ordered Mg0.5Cd0.5S0.5Se0.5 (#26) was studied in DFT-LDA (remark: doubtful: it includes the strain energy of another functional's geometry), where its E_f equals -0.98 eV/atom.

barium strontium oxide (BaSr2O3) (#71) was studied in AM05, where its E_f equals -2.81 eV/atom.

Within HSE06 hybrid DFT, ZrZnIn intermetallic (#194) (remark: doubtful: it includes the strain energy of another functional's geometry) is found to have an E_f of -0.15 eV/atom.

Within DFT-LDA, MgSc2Cd (P4/mmm) is found to have an E_f of -0.20 eV/atom.

Within rVV10, ordered W0.75Mo0.25S0.5Se1.5 (#25) is found to have an E_f of -0.59 eV/atom.

Sc3Zr intermetallic (#123) was studied in DFT (PBEsol), where its E_f equals 0.02 eV/atom.

Ca3STe2 (#164) was studied in r2SCAN meta-GGA, where its E_f equals -2.06 eV/atom.

Within DFT (PBEsol), ordered In0.25Ga0.5Al0.25As (#160) is found to have an E_f of -0.29 eV/atom.

wurtzite SiGe (P63mc) was studied in rSCAN, where its E_f equals 0.04 eV/atom.

Within PET-MAD-S 1.6+D3(BJ) (machine-learned potential), ordered Cs0.2K0.6Rb0.2F (#8) is found to have an E_f of -2.97 eV/atom.

Ga5AsSb4 (R3m) was studied in SG4, where its E_f equals -0.10 eV/atom.

Within optB88-vdW, WSi2C3 (#156) is found to have an E_f of 0.08 eV/atom.